{"formula": "Si42C10O64 model of amorphous silicon oxycarbide containing 9 at.% carbon and no hydrogen", "case": "reaction Si-O + H2S → Si-SH + H-O of one molecule with one Si-O bond, single site chosen for a low-energy TS and product: bond length 1.67 Å, Si under attack bound to 4 O, departing O bound to 2 Si with a bond angle of 133°", "xc": "transition-state theory on r²SCAN+rVV10", "remark": "not checked against measurements; the glass is a bond-switching model; may be several orders of magnitude too high; no tunnelling or back reaction", "log10 of the rate constant in s⁻¹ (once the molecule is beside the bond, 25 °C)": -4.9, "log10 of the rate per bond in s⁻¹ (in equilibrium with the gas at 1 bar, 25 °C)": -5.0}
{"formula": "SnO2 in the amorphous state", "case": "reaction Sn-O + HBr → Sn-Br + H-O of one molecule with one Sn-O bond, one bond chosen as representative, 2.05 Å long, coordination 6 O at the attacked Sn and 3 Sn at the leaving O, angles to the bond at that O 102° and 130°", "xc": "transition-state theory on r²SCAN+rVV10", "remark": "not checked against measurements; a learned potential made the glass; other bonds change too; may be several orders of magnitude too high; the search is unsure in glasses with a metal; no tunnelling or back reaction", "log10 of the rate constant in s⁻¹ (once the molecule is beside the bond, 25 °C)": 12.0}
{"formula": "LaAlO3 in the amorphous state", "case": "reaction Al-O + CH3OH → Al-OCH3 + H-O of one molecule with one Al-O bond, for cleavage of one typical 1.75 Å bond between the Al under attack (bound to 4 O) and the departing O (bound to 2 Al and 2 La, at 85°, 121° and 126° to that bond)", "xc": "transition-state theory on r²SCAN+rVV10", "remark": "not checked against measurements; a learned potential made the glass; other bonds change too; may be several orders of magnitude too high; the search is unsure in glasses with a metal; includes the molecule's move from another atom, where it may react more easily; the attacked bond doesn't fully break; a higher saddle may lie on the way; no tunnelling or back reaction", "log10 of the rate constant in s⁻¹ (once the molecule is beside the bond, 25 °C)": 1.9}
{"formula": "boron in-diffusion at the ferromagnetic nickel(111) surface", "case": "2.1 B nm⁻², initial state: lowest-energy site ≤ 2.15 Å deep, final state: lowest-energy site 2.15–4.3 Å deep", "xc": "r²SCAN+rVV10 + harmonic transition-state theory on rescaled rev-vdW-DF2 geometries and vibrations", "remark": "not checked against measurements", "log10 of the rate constant in s⁻¹ (200 °C)": -6.0, "log10 of the rate constant in s⁻¹ (300 °C)": -2.7, "log10 of the rate constant in s⁻¹ (400 °C)": -0.3}
{"formula": "S diffusion into the Al/Co-terminated CoAl(110) surface", "case": "S at 1.5 atoms/nm², initial state the most stable surface site, final state the most stable site 2.15–4.3 Å beneath the surface", "xc": "rev-vdW-DF2 + harmonic transition-state theory", "remark": "not checked against measurements; the saddle leads to a state with a displaced host atom", "log10 of the rate constant in s⁻¹ (200 °C)": -70.6, "log10 of the rate constant in s⁻¹ (300 °C)": -56.2, "log10 of the rate constant in s⁻¹ (400 °C)": -46.0}
{"formula": "inward migration of atomic hydrogen at the (100) surface of tungsten", "case": "1.2 H/nm², most stable surface site → most stable subsurface site within the top 2.15 Å, no tunneling correction", "xc": "r²SCAN+rVV10 + harmonic transition-state theory on rescaled rev-vdW-DF2 geometries and vibrations", "remark": "the same calculation in rev-vdW-DF2 missed its lab check", "log10 of the rate constant in s⁻¹ (200 °C)": -6.2, "log10 of the rate constant in s⁻¹ (300 °C)": -2.8, "log10 of the rate constant in s⁻¹ (400 °C)": -0.4}
{"formula": "outward migration of nitrogen at the Al/Ru-terminated (110) surface of RuAl", "case": "5.3 N/nm² adlayer (4/cell), weakest-bound atom, 2.15–4.3 Å deep → subsurface ≤ 2.15 Å deep, most stable site of each range, rest on the surface", "xc": "BEEF-vdW + harmonic transition-state theory on rescaled rev-vdW-DF2 geometries and vibrations", "remark": "not checked against measurements", "log10 of the rate constant in s⁻¹ (200 °C)": -6.8, "log10 of the rate constant in s⁻¹ (300 °C)": -3.3, "log10 of the rate constant in s⁻¹ (400 °C)": -0.8}
{"formula": "Cl diffusion into the Al/Ni-terminated NiAl(110) surface", "case": "Cl at 1.4 atoms/nm², initial state the most stable surface site, final state the most stable site 2.15–4.3 Å beneath the surface", "xc": "r²SCAN+rVV10 + harmonic transition-state theory on rescaled rev-vdW-DF2 geometries and vibrations", "remark": "not checked against measurements; the saddle leads to a state with a displaced host atom", "log10 of the rate constant in s⁻¹ (200 °C)": -68.4, "log10 of the rate constant in s⁻¹ (300 °C)": -54.4, "log10 of the rate constant in s⁻¹ (400 °C)": -44.5}